Compound  Symmetry  Case  Theory  Density of states N(E) averaged over approximately EF ± 0.4 eV [states/eV per atom]
CrNi4  I4/m  -  GGA-PBEsol  1.348
PbRh10Sn  Cmmm, no. 65  2:2 superlattice  GGA-PBEsol  1.230
ordered Hf0.5Ti0.5V3  P4mm, no. 99  1:1 superlattice  MN15-L  1.469
Al4AsAu3BaSr  Pmm2, no. 25  1:1 superlattice  DFT-LDA  0.477